DFT results

Calculations on Hg on Al's site in wurtzite AlN in P63mc (charge +1, spin 1, about Cs symmetry, nucleus: Al with 4 N at 1.87 to 1.90 Å, 3.84 Å from the atom with the most spin, mean of 2 alike) with HSE06 (remark: the isotropic part lacks core polarization) yield a smallest-magnitude principal component of A(²⁷Al) of -2.65 MHz, an intermediate-magnitude principal value of the ²⁷Al hyperfine tensor of -4.10 MHz and a largest-magnitude principal component of A(²⁷Al) of -4.26 MHz.

Calculations on Hf on Al's site next to Hf on Al's site in θ-Al2O3 in C2/m (charge +1, spin 1/2, on the Al site with 6 O at a mean 1.93 Å and the Al site with 6 O at a mean 1.93 Å, about Cs symmetry, nucleus: Al with 6 O at 1.84 to 2.01 Å, 3.01 Å from the atom with the most spin, mean of 2 alike) with HSE06 (remark: the isotropic part lacks core polarization) yield a smallest-magnitude principal component of A(²⁷Al) of 12.1 MHz, an intermediate-magnitude principal value of the ²⁷Al hyperfine tensor of 12.2 MHz and a largest-magnitude principal component of A(²⁷Al) of 13.8 MHz.